Computed values

compound & symmetry & case & functional & remark & result \\
\hline
In1 Pt2 Sr2 & C2/c & crystal structure from r²SCAN, cell edges b, c, a in order of increasing length & PBEsol + Boltzmann transport with a constant relaxation time & the same calculation in r2SCAN missed its lab check on Hall coefficients for a constant mean free path; a component's sign depends on the scattering that is assumed & direction-averaged ordinary low-field Hall coefficient R$_H$ at 295 K (negative for electrons) -7.81 ×10⁻¹⁰ m³/C \\
2H-MoS$_2$ & - & tungsten replacing molybdenum next to oxygen replacing sulfur ($\mathrm{W_{Mo}}$–$\mathrm{O_{S}}$), 2H, expt. lattice constants, q = 0, Cs defect symmetry & r²SCAN & - & oxygen–tungsten bond distance in the defect center 2.038 angstrom; total magnetic moment (spin contribution) 0 μ_B \\
amorphous Si3N4 with 4.3 NH2 and 4.3 NH per nm² & - & RuO4 adsorbed on a full inhibitor layer of HCOOH (bound by HCOOH + NH2* → CHO2* + NH3; 4.3 per nm²), less one molecule per cell,, 1.16 nm² cell & optB88-vdW//r2SCAN+rVV10 & not checked against measurements; one patch of a glass that a learned potential made; the slab has a lower form & molecular adsorption energy (negative if bound) -0.70 eV \\
gaseous MoCl & - & name: molybdenum monochloride & CCSD(T)//ωB97X-D3(BJ) & not checked against measurements & ionization energy without geometry relaxation 8.17 eV; AIE 8.14 eV; E(neutral) − E(anion) with both at the neutral equilibrium geometry 1.04 eV \\
2-QL In$_2$S$_3$ film (α-In$_2$Se$_3$ prototype) with AcBbA–BcCaB stacking and a tetrahedral–tetrahedral interface & - & planes listed from the bottom, A/B/C for anions, doped via symmetric top and back gates, Fermi-Dirac smearing of 300 K, coordinates frozen, lower vacuum potential subtracted from upper, both extrapolated to halfway between the outermost atoms & LDA & the same calculation in r2SCAN+rVV10 missed its lab check & Δφ (3×10¹³ electrons/cm²) -3.5 mV \\
bare ($\bar{1}$11)-oriented monoclinic HfO$_2$ surface & - & recoil ejection of Hf from the surface, Hf bonded to 6 O atoms of the slab and 0.91 Å lower than the highest atom, initial velocity along the outward normal, 1.31 nm² supercell, T = 0 K & r2SCAN molecular dynamics & not checked against measurements & estimated residual outward kinetic energy of HfO$_2$ after escape, for a recoil energy of 17.38 eV 0.37 eV; estimated residual outward kinetic energy of HfO$_2$ after escape, for a recoil energy of 21.65 eV 3.72 eV; estimated residual outward kinetic energy of HfO$_2$ after escape, for a recoil energy of 34.77 eV 13.70 eV \\
cubic BP & - & tantalum replacing boron ($\mathrm{Ta_{B}}$) & DD-RSH-CAM & a charge may not be stable & ZPL position for electron capture by a center of charge +1 1.23 eV \\
octafluorocyclobutane adsorbed on bare β-Ga2O3(010) & - & coverage 0.73 per nm², intact & ωB97M-V//r2SCAN+rVV10 & not checked against measurements; the surface is metastable, as it has a lower form & adsorption energy, negative when adsorption is favourable -0.64 eV \\
carbon atom replacing chlorine in a free-standing BiOCl monolayer & - & - & HSE & the same atoms are lower as another defect; such sites, shapes and spins missed their lab check & net spin polarization N_↑ − N_↓ in the +2 charge state 1 μ_B; shortest C–O bond length, charge state +2 1.33 angstrom; Bader charge of the C atom in charge state +2 0.86 e; net spin polarization N_↑ − N_↓ in the +1 charge state 0.0 μ_B; shortest C–O bond length, charge state +1 1.41 angstrom; Bader charge of the C atom in charge state +1 0.38 e \\
low-density a-InGaZnO$_4$ model with ρ = 4.75 g·cm⁻³ & - & O atom (bonded to 2 In and 1 Ga; 3.32 Å from the defect) at an O vacancy (charge +2; the missing O was bonded to 1 In and 2 Ga; nearest metals Ga at 1.9 Å, Ga at 2.0 Å, In at 2.4 Å, Ga at 3.3 Å and Ga at 3.5 Å) & r²SCAN & not checked against measurements; a learned potential made the glass; without the cell's charged background, about 0.2 eV higher per unit of positive charge; with the core hole its sign may differ & initial-state contribution to the O 1s binding energy shift from the average over O atoms in the defect-free film 0.32 eV; initial-state contribution to the O 1s binding energy shift, referenced to the same atom with no defect present 0.18 eV \\
amorphous In-Ga-Zn oxide (In:Ga:Zn = 4:1:1) & - & O atom (bonded to 3 In and 1 Zn; 3.50 Å from the defect) at interstitial H (charge +1; as a hydroxyl; nearest metals In at 2.6 Å, In at 2.6 Å, In at 2.7 Å, In at 3.2 Å and In at 3.5 Å) & LAK on r2SCAN geometries & such values missed their lab check; a learned potential made the glass; the structure isn't a minimum in HSE06 & ¹⁷O quadrupolar coupling constant C_Q 1.44 MHz \\
gas-phase reaction MoH6 → MoH5 + H & - & - & CCSD(T)//PBE0-D3(BJ) & not checked against measurements & bond-breaking enthalpy at 298 K 263.9 kJ mol⁻¹ \\